Calculated properties

Calculations on a Cl atom (in Cl2Si; bonded to Si; one of 2 alike) of reacted SiCl2 (turned into Cl2HOSi (with OH from the slab, on Si)) on α-cristobalite SiO2 (101) with silanol number α_OH = 4.9 nm⁻² (single silanols) (surface concentration Γ = 0.61 nm⁻²) with HSE06 ΔSCF on r2SCAN+rVV10 geometries (remark: its lab check passed, but had no case like this; other products may be lower) yield a Cl 2p3/2 binding energy (referenced to the vacuum level of the adsorbate-free surface, calibrated to one measured line) of 205.57 eV.

Calculations on a Cl atom (bonded to Zr, and to Ru of the surface; one of 2 alike) of intact adsorbed ZrCl4 on bare Ru(0001) slab (surface concentration Γ = 0.99 nm⁻²) with PBEsol ΔSCF on r2SCAN+rVV10 geometries (remark: its lab check passed, but had no case like this) yield a Cl 2p3/2 BE (vs. E_F, one-point calibration to experiment) of 198.65 eV.

With r2SCAN ΔSCF on r2SCAN+rVV10 geometries, we obtain for a Cl atom (bonded to Mo; one of 2 alike) of intact adsorbed MoOCl4 on amorphous HfO2 with 6.7 OH groups/nm² (surface concentration Γ = 0.84 nm⁻²) (remark: its lab check passed, but had no case like this; one small patch, and a learned potential made the glass; at best metastable, as a reacted form is lower; a bond of the surface opens; less sure, as electrons probably drifted into a level that the hole pulls down) a Cl 2p3/2 binding energy (referenced to the vacuum level of the adsorbate-free surface, calibrated to one measured line) of 203.29 eV.